RhSi (Pnma, #62), yttrium diffusing by the vacancy mechanism, substitutional on the Rh site, paired with a Rh vacancy, b < a < c setting, chemical potentials limited by the elemental phases or spontaneous vacancy formation, competing compounds neglected by RPBE on r²SCAN geometries (remark: the same calculation in r2SCAN missed its lab check; may not be converged with the cell's size; an upper bound; diffusion in real samples may be far faster) → activation energy of diffusion with equilibrium vacancies, Rh-rich 3.54 eV, activation energy of diffusion with equilibrium vacancies, Si-rich 1.96 eV
CH3 adsorbed on Si-terminated PtSi(011) (axes b < a < c) precovered with 3.8 CH3 per nm², 1.58 nm² surface supercell by rev-vdW-DF2 (remark: this method missed its lab check on clean surfaces) → surface binding energy of the adsorbate, E_b (negative if bound) -2.93 eV, ΔΔE_ads vs. clean surface (positive = weaker binding) 0.10 eV